Computed values

We ran r²SCAN on Sn(Si)–Vac(O) in α-quartz SiO2 [P3221] (charge state 0) (remark: such values missed their lab check) and found that its initial-state O 1s binding-energy shift from the perfect crystal (one atom 3.4 Å from the defect's centre, the lower in value of 2 sorts there) is -0.04 eV, its initial-state O 1s binding-energy shift from the perfect crystal (one atom 3.4 Å from the defect's centre, the higher in value of 2 sorts there) is 0.07 eV, its initial-state O 1s binding-energy shift from the perfect crystal (one atom 3.6 Å from the defect's centre) is 0.10 eV and its initial-state O 1s binding-energy shift from the perfect crystal (one atom 3.9 Å from the defect's centre) is 0.15 eV.